Calculated properties

r²SCAN run on HgMg2 in I4_1/amd finished: solar absorptance of a flat surface = 16 %, plasmonic quality factor −ε_1/ε_2 at 300 nm = 3.00, reflectivity at 300 nm = 81 %, daylight transmittance at a film thickness of 10 nm = 19 %
r2SCAN+rVV10 run on YZrSb in I4/mmm finished: solar absorptance of a flat surface = 50 %, plasmonic quality factor −ε_1/ε_2 at 633 nm = 0.00, reflectivity at 633 nm = 45 %, daylight transmittance at a film thickness of 10 nm = 34 %, variation of reflectance R with polarisation at 633 nm = 4 points
r²SCAN run on H2Ir3Pd3Pt4 in R-3m finished: solar absorptance of a flat surface = 21 %, plasmonic quality factor −ε_1/ε_2 at 633 nm = 0.93, reflectivity at 633 nm = 76 %, daylight transmittance at a film thickness of 10 nm = 18 %, variation of reflectance R with polarisation at 633 nm = 1 points, ⟨ε_2^inter⟩ (λ = 800–2500 nm) = 76.4
r²SCAN run on Cd2PdSr in Cmcm finished: solar absorptance of a flat surface = 33 %, plasmonic quality factor −ε_1/ε_2 at 633 nm = 0.90, reflectivity at 633 nm = 71 %, daylight transmittance at a film thickness of 10 nm = 40 %, variation of reflectance R with polarisation at 633 nm = 20 points, ⟨ε_2^inter⟩ (λ = 800–2500 nm) = 35.4
r²SCAN run on Ge4LuRh6 in P-6m2 finished: solar absorptance of a flat surface = 45 %, plasmonic quality factor −ε_1/ε_2 at 633 nm = 0.00, reflectivity at 633 nm = 55 %, daylight transmittance at a film thickness of 10 nm = 25 %, variation of reflectance R with polarisation at 633 nm = 3 points, ⟨ε_2^inter⟩ (λ = 800–2500 nm) = 36.3
r²SCAN run on Ga5LuNi in P4/mmm finished: solar absorptance of a flat surface = 35 %, plasmonic quality factor −ε_1/ε_2 at 633 nm = 0.00, reflectivity at 633 nm = 58 %, daylight transmittance at a film thickness of 10 nm = 15 %, variation of reflectance R with polarisation at 633 nm = 6 points, ⟨ε_2^inter⟩ (λ = 800–2500 nm) = 29.2
r2SCAN+rVV10 run on PtTe in P63/mmc finished: solar absorptance of a flat surface = 28 %
r²SCAN run on GaLiMg in P-62m finished: solar absorptance of a flat surface = 31 %, plasmonic quality factor −ε_1/ε_2 at 250 nm = 2.03, reflectivity at 250 nm = 73 %, daylight transmittance at a film thickness of 10 nm = 18 %